Computed values

## BiO₂Tl (I4̄, no. 82)
GGA-PBEsol results
enthalpy of formation: -0.90 eV per atom